DFT results

Compound; Space group; Case; Method; Electronic DOS in a window of about ±0.2 eV centered on the Fermi energy [states/eV per atom]
ScPt5In2; I4/mmm; (001) plane strained biaxially by +1.5%; LDA; 0.276